We ran r2SCAN on Ca<sub>3</sub>ZnPS<sub>2</sub>Cl (#71) (remark: doubtful: the cell and its end members may not have kept one structure) and found that its excess enthalpy over a mechanical mixture of I4/mmm Ca<sub>4</sub>PS<sub>2</sub>Cl and I4/mmm Zn<sub>4</sub>PS<sub>2</sub>Cl is 58.28 meV per atom.